Calculated properties

Crystal  System  Functional  Remark  Result
Si2N2O in non-crystalline form  reaction Si-O + NH3 → Si-NH2 + H-O of one molecule with one Si-O bond, attack at the Si of one SiO1N3 unit, 1.61 Å bond taken as typical, leaving O shared by 2 Si with a bridging angle of 163°  transition-state theory on r²SCAN+rVV10  not checked against measurements; a learned potential made the glass; other bonds change too; may be several orders of magnitude too high; the highest of 2 saddles; includes the molecule's move from another atom, where it may react more easily; a higher saddle may lie on the way; no tunnelling or back reaction  lg k at 25 °C (rate constant k in s⁻¹, reactant molecule already beside the bond) -46.4
gas-phase reaction AlH(CH3)F → Al(CH3) + HF  -  transition-state theory on PBE0-D3(BJ) with Lindemann falloff  the same calculation in ωB97M-V missed its lab check on main-group rates  log10 k (s⁻¹) at 300 °C in 100 Pa N2 -15.4